Calculated properties

* adsorbate-free Cu(111), reaction F* + SiMe3* → SiMe3F (ligand's removal by a reducing agent's fragment; following SiMe3F → SiMe3* + F*; the grafted Si is bonded to three Cu of the surface), 0.88 nm² simulation cell: rev-vdW-DF2//r2SCAN+rVV10 (remark: not checked against measurements) forward reaction barrier, E<sub>a</sub>,fwd 0.64 eV, activation energy of the reverse reaction starting from the adsorbed products 1.67 eV
* amorphous HfO2 with 6.7 OH per nm², reaction O-AlMe2* + H2O → O-AlMe(OH)* + CH4 (co-reactant's ligand exchange; following O-H* + AlMe3 → O-AlMe2* + CH4; the grafted Al is bonded to one O and one OH of the surface), 1.19 nm² cell: RPBE//r2SCAN+rVV10 (remark: r2SCAN+rVV10 missed its lab check on barriers; a higher saddle may lie on the way; one patch of a glass that a learned potential made; the barrier may be largely the molecule's release from another site) activation energy (largest minimum-to-saddle rise) 0.59 eV, TS energy vs. separated reactants 0.64 eV, overall reaction barrier, maximum energy rise from any state to a subsequent state, including product desorption 0.64 eV
* clean (110) surface of GaSb, reaction NH3(g) → NH2* + H* (dissociative adsorption; NH2 goes to the Ga atom and H to the Sb atom) at two bonded surface atoms (bare Ga and bare Sb), 1.58 nm² simulation cell: r2SCAN+rVV10 (remark: this method missed its lab check on barriers) activation energy with respect to the adsorbed reactant 2.13 eV, TS energy vs. separated reactants 0.91 eV, barrier for the reverse reaction 0.65 eV
* otherwise clean Si<sub>0.5</sub>Ge<sub>0.5</sub>(001)(2×1) of an unrelaxed epilayer lattice-locked to silicon, −2.0% biaxial strain, reaction PH* → P* + H* (decomposition of an adsorbed fragment; the group's H moves to a surface Si atom that is two bonds from its site) bridging the two atoms of one dimer (Si and Si), 2.36 nm² simulation cell: RPBE//r2SCAN+rVV10 (remark: r2SCAN+rVV10 missed its lab check on barriers; one random arrangement of the alloy) forward reaction barrier, E<sub>a</sub>,fwd 0.81 eV, barrier for the reverse reaction 0.72 eV
* α-cristobalite SiO2(101) with 4.9 single silanols per nm², reaction La-O-H* + InMe3 → La-O-InMe2* + CH4 (next cycle's ligand exchange; following O-H* + LaCp3 → O-La(C5H5)2* + CpH and then O-La(C5H5)2* + H2O → O-La(C5H5)(OH)* + CpH and then O-La(C5H5)(OH)* + H2O → O-La(OH)2* + CpH; the grafted La is bonded to two O and two OH of the surface), 1.63 nm² cell: HSE06-D3(BJ)//r2SCAN+rVV10 with a ωB97M-V cluster correction (remark: r2SCAN+rVV10 missed its lab check on barriers; a higher saddle may lie on the way; the reference surface relaxed to a lower form; the starting fragment isn't quite the equation's) ΔE‡ relative to the adsorbed reactants 1.10 eV, energy of the transition state with respect to the infinitely separated reactants -0.18 eV, E<sub>a</sub>,rev (from adsorbed products) 1.76 eV
* hydroxylated wurtzite ZnO(10-10) with 3.0 terminal OH, 3.0 bridging OH and 3.0 H<sub>2</sub>O per nm², reaction O-H* + WF6 → O-WF5* + HF (first ligand exchange), 1.34 nm² simulation cell: HSE06-D3(BJ)//r2SCAN+rVV10 (remark: r2SCAN+rVV10 missed its lab check on barriers; other bonds change too) activation energy with respect to the adsorbed reactant 1.11 eV, TS energy vs. separated reactants -0.69 eV, activation energy of the reverse reaction starting from the adsorbed products 0.70 eV, overall reaction barrier, maximum energy rise from any state to a subsequent state, including product desorption 1.11 eV
* AlN(10-10) with every surface Al capped by one NH<sub>2</sub> and every surface N by one H, reaction N-H* + BCl3 → N-BCl2* + HCl (first ligand exchange), computational cell spanning 0.93 nm^2: RPBE//r2SCAN+rVV10 (remark: r2SCAN+rVV10 missed its lab check on barriers) ΔE‡ relative to the adsorbed reactants 0.25 eV, energy of the transition state with respect to the infinitely separated reactants -0.13 eV, ΔE‡_rev (from an intermediate) 0.24 eV
* (0001) surface of β-Si<sub>3</sub>N<sub>4</sub> terminated by Cl (6.0 nm⁻²) and NH (6.0 nm⁻²), etch step (*N)SiCl3 + HCl(g) → *NH + SiCl4(g) (HCl breaking the last Si-N back bond; once the site has reacted with 2 HCl), lateral cell size: 1.50 nm²: HSE06-D3(BJ)//r2SCAN+rVV10 with a ωB97M-V cluster correction (remark: r2SCAN+rVV10 missed its lab check on barriers; includes the strain of a crowded layer) reaction barrier measured from the adsorbed initial state 1.49 eV, E<sub>TS</sub> (relative to separated reactants) 1.32 eV, reverse barrier height measured from the adsorbed product state 2.72 eV, effective barrier (largest energy rise from an earlier to a later state along the pathway, including desorption) 1.49 eV
* Ge(110), with one H on each top Ge atom, etch step (*Ge)(*GeH)2GeI + HI(g) → (*GeH)2GeI2 + *GeH (HI breaking the Ge-Ge back bond), 1.36 nm² cell: HSE06-D3(BJ)//r2SCAN+rVV10 (remark: r2SCAN+rVV10 missed its lab check on barriers; other bonds change too) reaction barrier measured from the adsorbed initial state 1.92 eV, E<sub>TS</sub> (relative to separated reactants) 1.65 eV, reverse activation barrier 1.93 eV, E<sub>a</sub>,overall (largest value of later-state energy minus earlier-state energy) 1.92 eV
* Pt(111) with 0.25 ML O at fcc hollows, (2×2) cell, reaction RuCp2 → Ru(C5H5)* + C5H5* (dissociative adsorption), 1.07 nm² simulation cell: RPBE//r2SCAN+rVV10 (remark: r2SCAN+rVV10 missed its lab check on barriers; a lower path may exist; its electronic state is in doubt) activation energy (largest minimum-to-saddle rise) 1.59 eV, reverse activation energy, taken as the largest rise from a minimum to a saddle point 0.34 eV
* hydroxylated bixbyite Y<sub>2</sub>O<sub>3</sub>(111), OH_br density = 3.1 nm⁻² (br = bridging), reaction O-H* + SiH3(NiPr2) → O-SiH3* + HNiPr2 (first ligand exchange), 1.94 nm² simulation cell: rev-vdW-DF2//r2SCAN+rVV10 (remark: r2SCAN+rVV10 missed its lab check on barriers; a higher saddle may lie on the way) activation energy with respect to the adsorbed reactant 0.87 eV, TS energy vs. separated reactants -0.18 eV, activation energy of the reverse reaction starting from the adsorbed products 0.53 eV
* hydroxylated rutile SnO<sub>2</sub>(110) at terminal and bridging OH coverages of 4.7 and 4.7 per nm², reaction O-H* + SnCl2 → O-SnCl* + HCl (first ligand exchange), 1.29 nm² simulation cell: r2SCAN+rVV10 (remark: this method missed its lab check on barriers; a lower path may exist; other bonds change too; sensitive to the slab's thickness) activation energy with respect to the adsorbed reactant 0.92 eV, overall reaction barrier, maximum energy rise from any state to a subsequent state, including product desorption 1.33 eV
* otherwise clean GaAs(001)-β2(2×4), reaction PH3(g) + Cl* → PH2* + HCl(g) (exchange with a surface group; the molecule's H atom bonds to the surface group's Cl atom, and the rest of the molecule stays on the surface) at a surface Ga atom at the trench's edge, a neighbouring As bears H, 2.55 nm² cell: rev-vdW-DF2//r2SCAN+rVV10 (remark: not checked against measurements; a higher saddle may lie on the way; the barrier may be largely the molecule's release from another site) activation energy with respect to the adsorbed reactant 1.89 eV, TS energy vs. separated reactants 1.12 eV, activation energy of the reverse reaction starting from the adsorbed products 0.38 eV
* hydroxylated α-Al<sub>2</sub>O<sub>3</sub>(0001) surface with 15.3 nm⁻² of bridging OH, reaction O-H* + B(NMe2)3 → O-B(NMe2)2* + HNMe2 (first ligand exchange), computational cell spanning 1.37 nm^2: HSE06-D3(BJ)//r2SCAN+rVV10 (remark: r2SCAN+rVV10 missed its lab check on barriers) ΔE‡ relative to the adsorbed reactants 2.01 eV, energy of the transition state with respect to the infinitely separated reactants 1.15 eV, E<sub>a</sub>,rev (from adsorbed products) 1.40 eV, effective barrier with desorption included (largest climb from any state to a later one along the reaction path) 2.01 eV
* (01-12) face of α-AlF<sub>3</sub> after addition of one AlF<sub>3</sub> formula unit, ligand transfer F* + Zn(CH3)2 → CH3* + ZnF(CH3), which hands CH3 to the added Al atom (originally bonded to 5 F), in-plane supercell area: 1.92 nm2: rev-vdW-DF2//r2SCAN+rVV10 (remark: r2SCAN+rVV10 missed its lab check on barriers) reaction barrier with respect to the adsorbed reactant 1.19 eV, E<sub>TS</sub> relative to the separated reactants 0.52 eV, E<sub>a</sub>,rev (from the adsorbed products) 1.21 eV
* Si(100)-(2×1), with one OH and one H on each dimer, and every OH on the same side of the row, reaction O-H* + O-Ti(NMe2)3* → (O)2Ti(NMe2)2* + HNMe2 (later ligand exchange; following O-H* + Ti(NMe2)4 → O-Ti(NMe2)3* + HNMe2; the grafted Ti is bonded to one O of the surface), 1.18 nm² cell: HSE06-D3(BJ)//r2SCAN+rVV10 with a ωB97M-V cluster correction (remark: r2SCAN+rVV10 missed its lab check on barriers; may be largely strain; the saddle covers only part of the step) barrier height ΔE‡ 0.26 eV, E<sub>a</sub>,rev (from adsorbed products) 0.78 eV, effective barrier with desorption included (largest climb from any state to a later one along the reaction path) 0.42 eV
* m-ZrO<sub>2</sub>(-111) (clean), reaction TiCl3* → TiCl2* + Cl* (further dissociation; following TiCl4 → TiCl3* + Cl*; the grafted Ti is bonded to two O of the surface), 1.33 nm² simulation cell: r2SCAN+rVV10 (remark: not checked against measurements) forward reaction barrier, E<sub>a</sub>,fwd 0.07 eV, barrier for the reverse reaction 0.18 eV
* pristine tetragonal SrTiO<sub>3</sub>(001) with SrO termination, etch step CF4(g) → CF3 (on 1 O and 1 Sr) + F (on 4 Sr and 1 Ti), with the surface's Ti-O, Sr-O and Sr-O parted (CF4 breaking its C-F bond), in-plane supercell area: 1.21 nm2: ωB97M-V//r2SCAN+rVV10 (remark: not checked against measurements) reaction barrier with respect to the adsorbed reactant 1.70 eV, E<sub>TS</sub> relative to the separated reactants 1.42 eV, reverse activation barrier, E<sub>a</sub>,rev 4.77 eV, overall barrier height, max(E<sub>j</sub> − E<sub>i</sub>) for state j after state i 1.70 eV
* H-covered 4H-SiC(0001) with bilayer steps, apart from the reacting sites, reaction H(g) + CH3* → CH4(g) (abstraction by a radical) at a surface C atom at a step's edge, next to an H-covered C atom, in-plane cell area 2.62 nm²: RPBE//r2SCAN+rVV10 (remark: r2SCAN+rVV10 missed its lab check on barriers) activation energy with respect to the adsorbed reactant 0.81 eV, TS energy vs. separated reactants 0.91 eV, activation energy of the reverse reaction starting from the adsorbed products 2.69 eV, overall reaction barrier, maximum energy rise from any state to a subsequent state, including product desorption 0.91 eV
* clean AlAs(110), reaction Si2H6(g) → SiH3* + SiH3* (dissociative adsorption; SiH3 goes to the Al atom and SiH3 to the As atom) at two bonded surface atoms (bare Al and bare As), 1.36 nm² cell: r2SCAN+rVV10 (remark: this method missed its lab check on barriers) ΔE‡ relative to the adsorbed reactants 1.37 eV, energy of the transition state with respect to the infinitely separated reactants 0.59 eV, activation energy of the backward reaction 1.57 eV, overall kinetic barrier (largest E<sub>later</sub> − E<sub>earlier</sub> over all pairs of states) 1.37 eV
* clean InAs(001)-β2(2×4), reaction H2O(g) → OH* + H* (dissociative adsorption; OH goes to the In atom and H to the As atom) at a threefold atom at the trench's edge and the dimer atom that it bears (bare In and bare As), 2.96 nm² cell: RPBE//r2SCAN+rVV10 (remark: r2SCAN+rVV10 missed its lab check on barriers) activation energy with respect to the adsorbed reactant 1.29 eV, TS energy vs. separated reactants 1.00 eV, barrier for the reverse reaction 0.76 eV
* H-terminated diamond(110), reaction CH3(g) + H* → CH4(g) (abstraction by a radical) at a surface C atom, 1.07 nm² simulation cell: ωB97M-V//r2SCAN+rVV10 (remark: r2SCAN+rVV10 missed its lab check on barriers) activation energy with respect to the adsorbed reactant 0.55 eV, TS energy vs. separated reactants 0.40 eV, activation energy of the reverse reaction starting from the adsorbed products 0.96 eV, overall reaction barrier, maximum energy rise from any state to a subsequent state, including product desorption 0.55 eV
* otherwise unpassivated InSb(110) surface, reaction AsH3(g) + Cl* → AsH2* + HCl(g) (exchange with a surface group; the molecule's H atom bonds to the surface group's Cl atom, and the rest of the molecule stays on the surface) at a surface In atom, next to an H-covered Sb atom, in-plane cell area 1.80 nm²: ωB97M-V//r2SCAN+rVV10 (remark: not checked against measurements; a higher saddle may lie on the way; the barrier may be largely the molecule's release from another site) activation energy with respect to the adsorbed reactant 2.23 eV, TS energy vs. separated reactants 1.51 eV, activation energy of the reverse reaction starting from the adsorbed products 1.19 eV
* HfF<sub>4</sub>(100) facet, ligand transfer F* + HI → I* + HF, which hands I to a top Hf atom (originally bonded to 6 F), in-plane supercell area: 1.52 nm2: HSE06-D3(BJ)//r2SCAN+rVV10 (remark: r2SCAN+rVV10 missed its lab check on barriers; a lower path may exist) reaction barrier with respect to the adsorbed reactant 0.72 eV, E<sub>TS</sub> relative to the separated reactants 0.09 eV, E<sub>a</sub>,rev (from the adsorbed products) 0.26 eV, overall activation energy with desorption included, taken as the largest climb from any state to a later one 0.84 eV
* 2×1-reconstructed Ge(001), otherwise H-terminated, reaction I* + H* → HI(g) (recombinative desorption) at neighbouring atoms of two dimers in one row (Ge-I and Sn-H), 2.56 nm² simulation cell: HSE06-D3(BJ)//r2SCAN+rVV10 with a ωB97M-V cluster correction (remark: r2SCAN+rVV10 missed its lab check on barriers; no saddle was found) forward reaction barrier, E<sub>a</sub>,fwd 2.42 eV
* CaMgSi<sub>2</sub>O<sub>6</sub> (amorphous), reaction Si-O + NH3 → Si-NH2 + H-O of one molecule with one Si-O bond, 3 typical bonds, averaged: r2SCAN+rVV10 (remark: barely checked against measurements; a learned potential made the glass; probably about 0.2 eV too low, to judge by coupled cluster on molecules; the search is unsure in glasses with a metal; includes the molecule's move from another atom, where it may react more easily) transition-state energy above the molecule's lowest state beside the bond 1.00 eV
* bare TiN(100) facet, reaction BCl3 → BCl2* + Cl* (dissociative adsorption), 1.16 nm² simulation cell: rev-vdW-DF2//r2SCAN+rVV10 (remark: r2SCAN+rVV10 missed its lab check on barriers) activation energy with respect to the adsorbed reactant 0.13 eV, TS energy vs. separated reactants -2.00 eV, barrier for the reverse reaction -0.01 eV, overall kinetic barrier (largest cumulative energy climb between any state and a later one) 0.14 eV
* a-InGaZnO<sub>4</sub> with 6.9 OH/nm², reaction O-In(acac)2* + H2O → O-In(OH)(acac)* + Hacac (co-reactant's ligand exchange; following O-H* + In(acac)3 → O-In(acac)2* + Hacac; the grafted In is bonded to two O of the surface), 1.16 nm² simulation cell: rev-vdW-DF2//r2SCAN+rVV10 (remark: r2SCAN+rVV10 missed its lab check on barriers; a higher saddle may lie on the way; one patch of a glass that a learned potential made) activation energy (largest minimum-to-saddle rise) 1.09 eV, TS energy vs. separated reactants 0.19 eV
* otherwise clean InP(111)A-2×2, reaction C(CH3)3* → H* + CH2C(CH3)2(g) (β-hydride elimination; the group's β H atom goes to the In atom that bore the alkyl) at two bonded surface atoms (In-C(CH3)3 and bare P), 1.80 nm² cell: HSE06-D3(BJ)//r2SCAN+rVV10 (remark: not checked against measurements; the saddle covers only part of the step) ΔE‡ (from the start of the path) 1.60 eV, activation energy of the reverse reaction starting from the adsorbed products 0.87 eV
* fluorinated bixbyite In2O3(111), with 3.4 F per nm², ligand transfer F* + SnCl4 → Cl* + SnFCl3, which hands Cl to a top In atom (originally bonded to 3 O and 3 F), 1.78 nm² cell: rev-vdW-DF2//r2SCAN+rVV10 (remark: r2SCAN+rVV10 missed its lab check on barriers; a higher saddle may lie on the way; the barrier may be largely the molecule's release from another site; the reagent may bind far more strongly at the surface's O) reaction barrier with respect to the adsorbed reactant 1.26 eV, overall activation energy with desorption included, taken as the largest climb from any state to a later one 1.40 eV